DFT results

* HgAg2SiTe4 [I-42m, No. 121], start: HSE06: G₀W₀@HSE06 with spin-orbit coupling classification margin from one-shot GW 0.73 eV, signed inversion gap at the G0W0 level (negative when bands are inverted) 0.73 eV
* In2CdGeAs4 [I-42m, No. 121], start: HSE06: G₀W₀@HSE06 with spin-orbit coupling classification margin from one-shot GW 0.46 eV, signed inversion gap at the G0W0 level (negative when bands are inverted) 0.46 eV
* In4GeSb2Te [I-42m, No. 121], start: HSE06: G₀W₀@HSE06 with spin-orbit coupling classification margin from one-shot GW 0.25 eV, signed inversion gap at the G0W0 level (negative when bands are inverted) 0.25 eV